Ir (Fm-3m), freestanding 0.68 nm thick membrane with (110) surface orientation, made, 5 layers of atoms, upper face decorated with ordered hydrogen adatoms (9.5 nm⁻²), J ∥ [1-10], T = 300 K
functional: PBEsol on rescaled r²SCAN geometries
remark: not checked against measurements; functionals differ widely on its moments
ballistic conductance per width G/W at -0.2 eV relative to the Fermi level: 12.1 G₀/nm
ballistic conductance per width G/W at -0.1 eV relative to the Fermi level: 15.1 G₀/nm
ballistic conductance per width G/W at +0.1 eV relative to the Fermi level: 13.6 G₀/nm
ballistic conductance per width G/W at +0.2 eV relative to the Fermi level: 13.4 G₀/nm

Ru (P6$_{3}$/mmc), freestanding 2.35 nm thick membrane with (10-10) surface orientation, made, 20 atomic planes, top and bottom Ru-terminated and truncated 0.78 Å above the next plane, [0001] transport at 300 K
functional: RPBE on rescaled r²SCAN geometries
remark: not checked against measurements; functionals differ widely on its moments
ballistic conductance per width G/W at -0.2 eV relative to the Fermi level: 36.4 G₀/nm
ballistic conductance per width G/W at -0.1 eV relative to the Fermi level: 34.6 G₀/nm
ballistic conductance per width G/W at +0.1 eV relative to the Fermi level: 32.3 G₀/nm
ballistic conductance per width G/W at +0.2 eV relative to the Fermi level: 34.6 G₀/nm

Rh (Fm-3m), freestanding 1.76 nm thick membrane with (111) surface orientation, made, 8 layers of atoms, upper face decorated with ordered nitrogen adatoms (8 nm⁻²), J ∥ [1-21], T = 300 K
functional: PBEsol on rescaled r²SCAN geometries
remark: not checked against measurements; functionals differ widely on its moments
ballistic conductance per width G/W at -0.2 eV relative to the Fermi level: 37.0 G₀/nm
ballistic conductance per width G/W at -0.1 eV relative to the Fermi level: 37.4 G₀/nm
ballistic conductance per width G/W at +0.1 eV relative to the Fermi level: 35.0 G₀/nm
ballistic conductance per width G/W at +0.2 eV relative to the Fermi level: 34.1 G₀/nm

CoSi2 (Fm-3m), free-standing 1.88 nm thick (110) film, 10 atomic layers, 300 K, current along [1-10]
functional: RPBE on rescaled r²SCAN geometries
remark: not checked against measurements
width-normalised Sharvin conductance G$_{Sh}$/W: 15.9 G₀/nm
ballistic conductance per unit area: 0.648 ×10¹⁵ S/m²
(G$_{bal}$/A)/(G$_{bal}$/A)_bulk: 0.827
conductivity normalised by its bulk value at the same constant τ: 0.709

MoSi2 (I4/mmm), free-standing 3.13 nm thick (001) film, 24 atomic layers, both faces Si-terminated and cut 1.29 Å above the next Mo layer, 300 K, current along [110]
functional: PBEsol + non-self-consistent spin-orbit coupling on rescaled r²SCAN geometries
remark: not checked against measurements
width-normalised Sharvin conductance G$_{Sh}$/W: 7.63 G₀/nm
ballistic conductance per unit area: 0.189 ×10¹⁵ S/m²
(G$_{bal}$/A)/(G$_{bal}$/A)_bulk: 1.57
conductivity normalised by its bulk value at the same constant τ: 1.28

Al$_{3}$Sc intermetallic (Pm-3m), freestanding 0.61 nm thick membrane with (100) surface orientation, made, 3-atomic-layer slab, Al termination on both surfaces, 300 K, current ∥ [010]
functional: r²SCAN
remark: not checked against measurements
ballistic conductance per width G/W at -0.2 eV relative to the Fermi level: 8.18 G₀/nm
ballistic conductance per width G/W at -0.1 eV relative to the Fermi level: 6.93 G₀/nm
ballistic conductance per width G/W at +0.1 eV relative to the Fermi level: 4.29 G₀/nm
ballistic conductance per width G/W at +0.2 eV relative to the Fermi level: 3.99 G₀/nm

Cu (Fm-3m), freestanding 0.25 nm thick membrane with (110) surface orientation, made, thickness 2 ML, temperature 300 K, current direction [001]
functional: RPBE on rescaled r²SCAN geometries
remark: not checked against measurements
width-normalised Sharvin conductance G$_{Sh}$/W: 4.25 G₀/nm
ballistic conductance per unit area: 1.27 ×10¹⁵ S/m²
(G$_{bal}$/A)/(G$_{bal}$/A)_bulk: 1.21
conductivity normalised by its bulk value at the same constant τ: 1.18

zirconium nitride (ZrN) (Fm-3m), freestanding 0.66 nm thick membrane with (111) surface orientation, made, 5-atomic-layer slab, Zr termination on both surfaces, 300 K, current ∥ [1-21]
functional: RPBE on rescaled r²SCAN geometries
remark: not checked against measurements
ballistic conductance per width G/W at -0.2 eV relative to the Fermi level: 5.47 G₀/nm
ballistic conductance per width G/W at -0.1 eV relative to the Fermi level: 5.82 G₀/nm
ballistic conductance per width G/W at +0.1 eV relative to the Fermi level: 3.65 G₀/nm
ballistic conductance per width G/W at +0.2 eV relative to the Fermi level: 4.65 G₀/nm

RhAl (Pm-3m), free-standing 2.32 nm thick (110) film, 11 atomic layers, 300 K, current along [001]
functional: RPBE on rescaled r²SCAN geometries
remark: not checked against measurements
ballistic conductance per width G/W at -0.2 eV relative to the Fermi level: 13.8 G₀/nm
ballistic conductance per width G/W at -0.1 eV relative to the Fermi level: 15.0 G₀/nm
ballistic conductance per width G/W at +0.1 eV relative to the Fermi level: 15.8 G₀/nm
ballistic conductance per width G/W at +0.2 eV relative to the Fermi level: 16.7 G₀/nm

molybdenum phosphide (MoP) (P-6m2), freestanding 1.75 nm thick membrane with (0001) surface orientation, made, 11-atomic-layer slab, Mo termination on both surfaces, ordered N overlayer adsorbed on the upper one at a coverage of 5.5 atoms/nm², 300 K, current ∥ [11-20]
functional: PBEsol on rescaled r²SCAN geometries
remark: not checked against measurements
width-normalised Sharvin conductance G$_{Sh}$/W: 10.6 G₀/nm
ballistic conductance per unit area: 0.472 ×10¹⁵ S/m²
(G$_{bal}$/A)/(G$_{bal}$/A)_bulk: 0.752
conductivity normalised by its bulk value at the same constant τ: 0.406
ballistic conductance ratio G/G$_{clean}$ (same crystallographic direction): 0.757

Al (Fm-3m), freestanding 1.15 nm thick membrane with (111) surface orientation, made, 5 layers of atoms, upper face decorated with ordered chlorine adatoms (7.3 nm⁻²), J ∥ [1-21], T = 300 K
functional: RPBE on rescaled r²SCAN geometries
remark: not checked against measurements; the adsorbed atoms are so close that they probably repel and overlap
width-normalised Sharvin conductance G$_{Sh}$/W: 14.2 G₀/nm
ballistic conductance per unit area: 0.939 ×10¹⁵ S/m²
(G$_{bal}$/A)/(G$_{bal}$/A)_bulk: 0.633
conductivity normalised by its bulk value at the same constant τ: 0.399
ballistic conductance ratio G/G$_{clean}$ (same crystallographic direction): 0.682

W (Im-3m), free-standing 0.67 nm thick (110) film, 3 atomic layers, 300 K, current along [001]
functional: RPBE on rescaled r²SCAN geometries
remark: not checked against measurements
width-normalised Sharvin conductance G$_{Sh}$/W: 11.4 G₀/nm
ballistic conductance per unit area: 1.31 ×10¹⁵ S/m²
(G$_{bal}$/A)/(G$_{bal}$/A)_bulk: 1.45
conductivity normalised by its bulk value at the same constant τ: 1.12

NiAl intermetallic (Pm-3m), freestanding 1.21 nm thick membrane with (110) surface orientation, made, 6 layers of atoms, upper face decorated with ordered nitrogen adatoms (8.6 nm⁻²), J ∥ [1-10], T = 300 K
functional: r²SCAN
remark: not checked against measurements; the adsorbed layer is unstable against desorbing as molecules
ballistic conductance per width G/W at -0.2 eV relative to the Fermi level: 8.18 G₀/nm
ballistic conductance per width G/W at -0.1 eV relative to the Fermi level: 8.07 G₀/nm
ballistic conductance per width G/W at +0.1 eV relative to the Fermi level: 8.17 G₀/nm
ballistic conductance per width G/W at +0.2 eV relative to the Fermi level: 7.52 G₀/nm

Ag (Fm-3m), freestanding 4.03 nm thick membrane with (111) surface orientation, made, thickness 17 ML, temperature 300 K, current direction [1-21]
functional: PBEsol on rescaled r²SCAN geometries
remark: not checked against measurements
width-normalised Sharvin conductance G$_{Sh}$/W: 43.7 G₀/nm
ballistic conductance per unit area: 0.851 ×10¹⁵ S/m²
(G$_{bal}$/A)/(G$_{bal}$/A)_bulk: 0.961
conductivity normalised by its bulk value at the same constant τ: 0.934

CuAl$_{2}$ intermetallic (I4/mcm), freestanding 1.84 nm thick membrane with (110) surface orientation, made, 17-layer slab, Al-terminated on both sides, outermost Al–Al interlayer spacing 1.35 Å before relaxation, ordered F adlayer on the top surface at 4.9 atoms/nm², transport along [1-1-1] at 300 K
functional: r²SCAN
remark: not checked against measurements
width-normalised Sharvin conductance G$_{Sh}$/W: 13.9 G₀/nm
ballistic conductance per unit area: 0.585 ×10¹⁵ S/m²
(G$_{bal}$/A)/(G$_{bal}$/A)_bulk: 0.612
conductivity normalised by its bulk value at the same constant τ: 0.439
ballistic conductance ratio G/G$_{clean}$ (same crystallographic direction): 0.776

Mo (Im-3m), free-standing 0.73 nm thick (111) film, 8 atomic layers, with 5.8 F atoms/nm² adsorbed in an ordered layer on the top face, 300 K, current along [10-1]
functional: r²SCAN
remark: not checked against measurements
width-normalised Sharvin conductance G$_{Sh}$/W: 5.50 G₀/nm
ballistic conductance per unit area: 0.585 ×10¹⁵ S/m²
(G$_{bal}$/A)/(G$_{bal}$/A)_bulk: 0.509
conductivity normalised by its bulk value at the same constant τ: 0.142
ballistic conductance ratio G/G$_{clean}$ (same crystallographic direction): 0.762